Computed values

Task: estimate the learned potential, on a structure that it relaxed and DFT didn't result for the tetragonal Fe$_4$SrC$_3$ (001) surface in P4/mmm.
Answer: adsorption energy of O by a learned potential, on a structure that it relaxed and DFT didn't -1.05 eV